Computed values

According to HSE06-D3(BJ)//r2SCAN+rVV10, the reaction Cl* + H* → HCl(g) (recombinative desorption) at the two atoms of one dimer (Si-Cl and Si-H) on Si(001)-2×1 surface with a single subsurface Sn atom beneath the reactive site, otherwise clean (in-plane supercell area 2.36 nm²) (remark: not checked against measurements) has a reaction energy ΔE_r to the isolated products of 2.79 eV, an energy of reaction to the adsorbed products (desorption not included) of 2.48 eV and a desorption energy of the gaseous product of 0.31 eV. According to optB88-vdW//r2SCAN+rVV10, the reaction HfCp2Cl2 → Hf(C5H5)2Cl* + Cl* (HfCp2Cl2 = dichlorobis(cyclopentadienyl)hafnium) on W (110), bare (in-plane cell area 1.13 nm²) (remark: not checked against measurements) has an energy change from isolated reactants to adsorbed products, surface annealed of -2.14 eV. At the RPBE//rev-vdW-DF2 level, CCN* dissociation to C2* + N* on Ni-terminated δ-Ni₂Si(100) (cell axes ordered b < a < c) (remark: not checked against measurements) shows a reaction energy relative to isolated adsorbed species, without coadsorbate interactions of 0.39 eV. According to rev-vdW-DF2, the conversion of adsorbed Ti(NH₂)I₂ to adsorbed Ti(HI)(NH)I on the N/Ti-terminated TiN(100) surface (remark: this method puts whole depositions too far uphill) has a reaction energy relative to isolated adsorbed species, without coadsorbate interactions of 2.19 eV. According to rev-vdW-DF2//r2SCAN+rVV10, the reaction O-[C3H9Si]* + Ru(EtCp)2 → O-Ru(EtCp)* + [C3H9Si]EtCp (Ru(EtCp)2 = bis(ethylcyclopentadienyl)ruthenium) at a full inhibitor layer of (dimethylamino)trimethylsilane (bound by SiMe3(NMe2) + H* → SiC3H9* + C2H7N; 3.9 per nm²), less one molecule per cell, on amorphous Ta₂O₅ with 4.7 OH per 100 Å² of surface (in-plane cell area 1.27 nm²) (remark: not checked against measurements; one patch of a glass that a learned potential made; the slab has a lower form) has a reaction energy to the adsorbed products, relative to the separated reactants of 2.03 eV and a reaction energy between isolated reactants and isolated products of 2.83 eV. At the rev-vdW-DF2 on r2SCAN+rVV10 geometries level, the reaction Si-CH3 + NH3 → Si-NH2 + CH4 of one molecule with one Si-CH3 bond in organosilicate glass (SiCOH) with CH3/Si = 1/3 (Si₃₀C₁₀O₅₅H₃₀ model) (averaged over 3 representative bonds) (remark: the same calculation in r2SCAN+rVV10 missed its lab check on reaction energies; the glass is a bond-switching model) shows an energy change on reaction (starting from the free gas and the empty glass, by-product lost to the gas phase, negative if energetically favoured) of -0.61 eV. According to HSE06-D3(BJ)//r2SCAN+rVV10, the reaction OH* + BuNH2 → C4H10N* + H2O (BuNH2 = butylamine) on amorphous SiO₂ with 4.1 OH per 100 Å² of surface (in-plane cell area 1.45 nm²) (remark: not checked against measurements; one patch of a glass that a learned potential made; the slab has a lower form) has a reaction energy between isolated reactants and isolated products of 0.19 eV and a ΔE_rxn (separated reactants → separated products, surface annealed) of 0.05 eV. According to HSE06-D3(BJ)//r2SCAN+rVV10, the reaction CH3* + H* → CH4(g) (recombinative desorption) at facing atoms of two dimer rows (Si-CH3 and Si-H) on otherwise clean Si(001)-2×1 (2.36 nm² cell) (remark: not checked against measurements; a bare dimer is flat rather than buckled in some state; a state with two lone dangling bonds may have a lower, spin-polarized form) has a reaction energy ΔE_r to the isolated products of 1.58 eV, an energy of reaction to the adsorbed products (desorption not included) of 1.54 eV and a desorption energy of the gaseous product of 0.04 eV. At the PBE0-D3(BJ) on r2SCAN+rVV10 geometries level, the reaction Al-O + NH3 → Al-NH2 + H-O of one molecule with one Al-O bond in glassy Zr₂Al₂O₇ (averaged over 3 representative bonds) (remark: the same calculation in r2SCAN+rVV10 missed its lab check on reaction energies; a learned potential made the glass; the search is unsure in glasses with a metal; at some sites the attacked bond doesn't fully break; at some sites it includes a lasting rearrangement of the glass) shows an E(product) − E(empty glass) − E(free molecule) of 1.26 eV. At the rev-vdW-DF2//r2SCAN+rVV10 level, the etch step *AlCl + *Cl → AlCl2(g) (the Al is an adatom, and takes Cl from the terrace) on Al(111) with 0.9×10¹⁴ cm⁻² Cl adsorbed on the terrace (1.10 nm² slab cell) (remark: not checked against measurements) shows a ΔE_rxn before desorption of the products of -0.30 eV. At the ωB97M-V//r2SCAN+rVV10 with a CCSD(T) cluster correction level, the reaction N-H* + N-SiH2Cl* → (N)2SiH2* + HCl (later ligand exchange; following N-H* + SiH2Cl2 → N-SiH2Cl* + HCl; the grafted Si is bonded to one NH of the surface) on β-Si₃N₄(0001) terminated with 6.0 NH₂ and 6.0 NH groups per nm² (in-plane supercell area 1.50 nm²) (remark: not checked against measurements; may be largely strain; other bonds change too) shows a reaction energy ΔE_r to the isolated products of 1.85 eV. At the optB88-vdW//rev-vdW-DF2 level, the reaction Si(CH3)3(OC(CF3)(CHC(CF3)(O)))* → Si(CH3)2(OC(CF3)(CHC(CF3)(O)))* + CH3* on Ru(0001) (remark: not checked against measurements) shows a reaction energy relative to isolated adsorbed species, without coadsorbate interactions of -0.38 eV.